Simulation summary

According to r2SCAN+rVV10, C14H13NOS in P21 has a field gradient Vzz (O) of -16.6 ×10²¹ V/m², a field gradient's asymmetry (O) of 0.89, a quadrupole coupling size (O) of 10.3 MHz, a highest NQR line (O) of 2.76 MHz, a field gradient Vzz (N) of -7.96 ×10²¹ V/m² and a field gradient's asymmetry (N) of 0.02.
According to DFT-r2SCAN, Sn3Pt4Ba2Ge in P-4m2 has a quadrupole coupling size (Ge) of 32.8 MHz and a highest NQR line (Ge) of 5.47 MHz.